wurtzite aluminum nitride (space group P6_3mc), Y substitutional on Al neighboring a Zn substitutional on Al, charge 0, spin 1/2, about Cs symmetry, nucleus: Y with 5 N at 2.14 to 2.82 Å, part of the defect, 2.17 Å from the atom with the most spin by HSE => net spin on the atom (in its Voronoi cell) 0.031 electrons, net s spin on the atom (in its PAW sphere) 0.001 electrons, net p spin on the atom (in its PAW sphere) 0.042 electrons, net d spin on the atom (in its PAW sphere) 0.036 electrons, net f spin on the atom (in its PAW sphere) 0.007 electrons